First-principles data

At the rev-vdW-DF2 with spin-orbit coupling level, 4-layer WS2 with AbA CaC BcB CbC stacking (sites lettered from the bottom, anions in capitals) (remark: not checked against measurements) shows a Γ-point valence band edge referenced to the upper vacuum level of -5.332 eV, a contribution of layer 1 from the bottom to the valence band maximum of 19 %, a contribution of layer 2 from the bottom to the valence band maximum of 48 %, a contribution of layer 3 from the bottom to the valence band maximum of 28 %, a contribution of layer 4 from the bottom to the valence band maximum of 5 % and a CB edge position (0.53 of the way from the zone centre to K) vs. top vacuum level of -4.334 eV.

At the r2SCAN+rVV10 level, a 5-layer stack of WSe2 in AbA CaC AcA CaC AbA stacking (sites lettered from the bottom, anions in capitals) (remark: not checked against measurements) shows a Γ-point valence band edge referenced to the upper vacuum level of -5.111 eV, a contribution of layer 1 from the bottom to the valence band maximum of 7 %, a contribution of layer 2 from the bottom to the valence band maximum of 26 %, a contribution of layer 3 from the bottom to the valence band maximum of 35 %, a contribution of layer 4 from the bottom to the valence band maximum of 26 % and a contribution of layer 5 from the bottom to the valence band maximum of 7 %.